Calculated properties

We ran r²SCAN on TaN [P-6m2] (isostructural with WC, stretched biaxially to equal strains in the (0001) plane, thickness free to change) (remark: past the first instability in r2SCAN) and found that its stiffness of the softest long-wavelength acoustic wave (at 16% biaxial strain) is 26.8 GPa.

When aqueous [MoF4(OH)2]²⁻ (octahedral, triplet) is calculated with ωB97M-V/SMD//B3LYP-D4 with no outer waters, the intrinsic atomic orbital charge on Mo is 1.81 e, the mean intrinsic atomic orbital charge per F ligand is -0.70 e, the mean intrinsic atomic orbital charge per hydroxide ligand is -0.51 e, the intrinsic atomic orbital charge on the most positive H is 0.383 e and the spin population on Mo is 1.82.

We ran ωB97M-V//ωB97X-D3(BJ) on the gas-phase dissociation CuI⁻ → Cu⁻ + I (remark: not checked against measurements; includes a large, rough spin-orbit shift) and found that its dissociation energy at 0 K is 3.03 eV.

When the gas-phase dissociative ionization e⁻ + SiMeCl → SiMe⁺ + Cl + 2 e⁻ is calculated with CCSD(T)//ωB97X-D3(BJ) (remark: not checked against measurements), the thermochemical threshold energy at 0 K is 11.51 eV.

We ran BEEF-vdW on rescaled rev-vdW-DF2 geometries on Ru in place of one Si atom 0.6 Å below the Co/Si-terminated CoSi(100) surface (remark: the same calculation in rev-vdW-DF2 missed its lab check on pure metals; the clean slab may be magnetic) and found that its substitution energy (Ru taken from solid Ru, Si returned to solid Si) is 1.97 eV.

When the reaction Ga(acac)2* + F* + Hacac(g) → Ga(acac)3* + HF(g) at the added Ga atom (originally bonded to 6 F) on GaF3(01-12) with one added GaF3 unit (A = 2.01 nm² per surface cell) is calculated with rev-vdW-DF2//r²SCAN+rVV10 (remark: not checked against measurements; a state may be metastable; crowded by its periodic images), the reaction energy of the ligand's uptake is 0.65 eV.

We ran r²SCAN on Ta_{i} in hexagonal La2O3 [P-3m1] and found that its distance from the Ta atom to its nearest neighbour, O (charge +5) is 1.98 Å, its distance from the Ta atom to its nearest neighbour, O (charge +3) is 2.18 Å and its distance from the Ta atom to its nearest neighbour, O (charge +1) is 2.24 Å.

When the gas-phase dissociative ionization e⁻ + CF3SO3H → CF2SO2OH⁺ + F + 2 e⁻ (parent molecule: trifluoromethanesulfonic acid) is calculated with r²SCAN-D4//ωB97X-D3(BJ) (remark: not checked against measurements), the thermochemical threshold energy at 0 K is 14.09 eV.

When a Ga atom (bonded to 4 O at 1.82 to 1.85 Å) in reduced-density amorphous InGaZnO4 (ρ = 5.24 g cm⁻³) (quenched, defect-free, sample ID 5) is calculated with r²SCAN with semicore states (remark: such values missed their lab check; a learned potential made the glass), the quadrupole coupling C_Q of ⁷¹Ga is -15.1 MHz.

We ran HSE06 on r²SCAN geometries on an O atom (bonded to 3 Ga at 1.82 to 1.87 Å) in amorphous Ga2O3 (defect-free, quenched sample 1) (remark: such values missed their lab check; a learned potential made the glass) and found that its quadrupole coupling C_Q of ¹⁷O is 5.13 MHz.

When wurtzite AlN with Ca on 8.33% of the cation sites and Si on 8.33% of the cation sites ((0001) film at -2% biaxial strain, one quasi-random Al40Ca4Si4N48 cell) is calculated with LDA (remark: the same calculation in r2SCAN+rVV10 missed its lab check), the optical permittivity perpendicular to c is 4.61 and the optical permittivity along c is 4.86.

When the mean line of the regular Si atoms inside the amorphous SiO2 in a stack of model 3 of the SiO2/Si(001) interface is calculated with PBEsol ΔSCF on HSE06 geometries (remark: one small model of the interface; includes this model's interface dipole), the core-level Si 2p binding energy (from the valence band maximum of Si, calibrated to one measured line) is 103.50 eV.

When an O atom (bonded to 1 Si at 1.59 Å and 1 Ga at 1.84 Å with an angle of 145°; 1.0 Å into the amorphous Al2SiO5 from the interface at the Ga face (0001) of GaN) in a stack of Al2SiO5 layer on the (0001) surface of GaN is calculated with PBEsol ΔSCF on HSE06 geometries (remark: atoms' shifts narrowly missed their lab check; one small model of the interface), the core-level O 1s binding-energy shift (relative to the mean line inside the amorphous Al2SiO5) is -1.17 eV, the initial-state part of the O 1s shift (relative to the mean line inside the amorphous Al2SiO5) is -0.61 eV and the final-state (screening) part of the O 1s shift (relative to the mean line inside the amorphous Al2SiO5) is -0.56 eV.

When the reaction Al(C2H5)* + 2 F* → Al vacancy + AlF2(C2H5)(g) at a top Al atom (originally bonded to 5 F) on α-AlF3(01-12) at its fivefold-coordinated site (A = 1.92 nm² per surface cell) is calculated with r²SCAN+rVV10 (remark: not checked against measurements; a state may be metastable), the desorption energy of the etch product is 4.94 eV.

We ran ωB97X-D3(BJ) on gaseous IrI2⁻ (triplet, anion of: iridium diiodide) and found that its Ir-I distance (center to ligand) is 2.559 Å and its I-Ir-I angle is 180 degrees.

We ran DD-r²SCAN on interstitial Mo in monoclinic HfO2 [P21/c] (net spin 1 μB at charge -1 and 0 μB at charge -2) and found that its mass-weighted displacement ΔQ between the charge states (-1/-2) is 6.05 amu^½ Å and its largest displacement of an atom between the charge states (-1/-2) is 0.31 Å.

When F⁻-induced scission of the Si-Br bond of the halogen-etched Si model cluster Si(SiH3)3-Br in water (3 additional explicit H₂O, etchant at 1 mol L⁻¹, associative reaction path) is calculated with LC-ωPBE-D3(BJ)/SMD//B3LYP-D4 (remark: this method missed its lab check; no saddle was found, so a constrained structure stands in for it), the Gibbs energy of the second transition state relative to the separated reactants (Si-Br breaks, 25 °C) is 18.7 kJ/mol.

When w-AlN ((0001) film, equibiaxial in-plane strain +3%, uniformly polarized single domain) is calculated with LDA (remark: not checked against measurements), the elastic constant C11 is 344 GPa, the elastic constant C12 is 102 GPa, the elastic constant C13 is 110 GPa, the elastic constant C33 is 275 GPa and the elastic constant C44 is 127 GPa.

When the gas-phase reaction Al(EtCp)Cl2 → Al(CH3)Cl2 + cyclo[C(CH2)CHCHCHCH] is calculated with optB88-vdW//PBE0-D3(BJ) (remark: the same calculation in ωB97M-V missed its lab check on main-group barriers; a bond opens before this saddle, over an unknown barrier), the activation enthalpy at 298 K (one step) is 169.1 kJ/mol.

We ran DD-r²SCAN on P_{Ga} in ZB GaAs (spin magnetic moments of 0 and 1 μB in charge states +2 and +1, respectively) and found that its mass-weighted displacement ΔQ between the charge states (+2/+1) is 2.16 amu^½ Å and its largest displacement of an atom between the charge states (+2/+1) is 0.10 Å.

We ran optB88-vdW on rev-vdW-DF2 geometries on an ordered monolayer of the carboxylic acid C5H10O2 (R-COOH → RCOO* + ½ H2, R = butyl) on bare Ru(0001) (3.97 molecules per nm², 1 per cell) (remark: this kind of calculation missed its lab check; such changes were mostly too negative; noisy by about 0.05 eV) and found that its change in work function on coating is -1.59 eV.

We ran ωB97M-V//ωB97X-D3(BJ) on the gas-phase dissociation SiHMe2⁺ → SiMe2⁺ + H (remark: not checked against measurements) and found that its dissociation energy at 0 K is 3.85 eV.

When gaseous Sn(O2CH) (name: (formato)tin) is calculated with ωB97M-V//ωB97X-D3(BJ), the change in the cation's energy on relaxing from the neutral's geometry is -0.11 eV.

We ran ωB97M-V//PBE0-D3(BJ) on the gas-phase reaction Ta(NEt)(OiPr)3 → Ta(NEt)(OH)(OiPr)2 + propene (remark: not checked against measurements) and found that its activation enthalpy at 298 K (one step) is 255.6 kJ/mol, its Gibbs energy of activation at 298 K and 1 bar (one step) is 252 kJ/mol, its Gibbs energy of activation at 500 K and 1 bar (one step) is 250 kJ/mol and its Gibbs energy of activation at 700 K and 1 bar (one step) is 248 kJ/mol.

We ran r²SCAN+rVV10 on perovskite-type SrTiO3 co-doped on the Ti sublattice with 1 Al and 1 Ta per 4 formula units (energetically most favorable arrangement found, stress-free cell (P4/m)) (remark: not checked against measurements) and found that its mean bond length of Sr is 2.702 Å, its shortest bond of Sr is 2.629 Å, its effective coordination number of Sr is 10.9, its largest displacement of Sr from its ideal site is 0.15 Å, its mean bond length of Ta is 1.977 Å and its shortest bond of Ta is 1.977 Å.

When the initial uptake of MoOF4 after the inhibitor aniline (100 Pa; a layer with a one-molecule gap in each cell wherever it stays) on bare W(110) versus amorphous Si3N4 with 4.3 NH2 and 4.3 NH per nm² (precursor at 10 Pa) is calculated with transition-state theory on optB88-vdW//r²SCAN+rVV10 (no better than guessing on published processes) (remark: r2SCAN+rVV10 missed its lab check on sticking probabilities; first steps on ideal surfaces, not a film's selectivity; one patch of a glass that a learned potential made; the slab has a lower form; this approach missed its lab check on selectivity; uptake on W(110) may be too high), the log10 of the uptake rate on W(110) over that on Si3N4 (250 °C) is 0.0, the log10 of the uptake rate on W(110) over that on Si3N4 (400 °C) is 0.0 and the log10 of the uptake rate on W(110) over that on Si3N4 (550 °C) is 0.0.

We ran HISS on Ir_{i} in 4H-SiC (spin magnetic moments of 0 and 1 μB in charge states +3 and +2, respectively) (remark: one charge is never the lowest (negative U); such values missed their lab check) and found that its vertical emission energy if radiative (electron capture at charge +3) is 1.67 eV, its vertical photoionization energy (electron release from charge +2) is 2.71 eV, its vertical emission energy if radiative (hole capture at charge +2) is 0.97 eV and its vertical photoionization energy (hole release from charge +3) is 2.01 eV.

When an O atom (bonded to 1 In and 2 Zn; to 1 In and 3 Zn without the defect; 3.54 Å from the defect) at interstitial H (charge -1; as a hydroxyl; nearest metals Zn at 2.4 Å, Zn at 2.5 Å, Zn at 2.6 Å, Zn at 2.6 Å and Zn at 2.7 Å) in amorphous ternary oxide containing indium and zinc in a mole ratio of 1 to 3 is calculated with HSE06 on r²SCAN geometries (remark: such values missed their lab check; a learned potential made the glass; it may ionize in a larger cell; metals trap two of the electrons, and in HSE06 such forms are almost never as stable as charge +1), the quadrupole coupling C_Q of ¹⁷O is 2.36 MHz.

We ran HISS on oxygen vacancy in 3:2:1 amorphous In-Ga-Zn oxide (In:Ga:Zn cation ratio) (N = 174 atoms, sample 4) (remark: a learned potential made the glass; not checked against measurements; corrected for the glass's own relaxation; a lower path may be missing) and found that its long-range migration barrier from the deepest site (charge +2) is 1.77 eV.

When the C_{Al}-O_{i} associate in alpha-Al2O3 (charge +2, C1 symmetry, atom: the defect's C, with 4 O as neighbours) is calculated with r²SCAN, the single-atom (Einstein) wavenumber (stiffest axis, with all other atoms held) is 1028 cm-1, the single-atom (Einstein) wavenumber (middle axis, with all other atoms held) is 962 cm-1 and the single-atom (Einstein) wavenumber (softest axis, with all other atoms held) is 905 cm-1.

We ran r²SCAN + a Boltzmann size-effect model on L12 Ga3Sc (single-crystalline, (001) top surface, I ∥ [100], specularity parameter p = 0 at all surfaces) (remark: not checked against measurements; its bulk resistivity comes from a calculation that missed its lab check) and found that its thin-film resistivity at 295 K (5 nm thick) is 21.7 μΩ cm, its thin-film resistivity at 295 K (10 nm thick) is 17.3 μΩ cm and its thin-film resistivity at 295 K (20 nm thick) is 14.9 μΩ cm.

When interstitial O in BN [F-43m] (charge +1, 1 unpaired electron, no free-carrier scattering, 1e20 defects/cm³) is calculated with HSE06 (partly with r²SCAN force constants) + T-matrix and Boltzmann transport (remark: the same calculation in r2SCAN missed its lab check on dopants that give free carriers; the defect's scattering is probably a little low; leaves out scattering by the defect's spin or reorientation; from a small supercell, whose images affect the defect strongly), the mean phonon-defect scattering rate from the force-constant change alone (3 THz) is 0.081 ns⁻¹, the mean phonon-defect scattering rate from the force-constant change alone (4 THz) is 0.28 ns⁻¹, the mean phonon-defect scattering rate from the force-constant change alone (6 THz) is 1.7 ns⁻¹, the mean phonon-defect scattering rate from the force-constant change alone (8 THz) is 7.5 ns⁻¹, the mean phonon-defect scattering rate from the force-constant change alone (12 THz) is 82 ns⁻¹ and the mean phonon-defect scattering rate from the force-constant change alone (16 THz) is 84 ns⁻¹.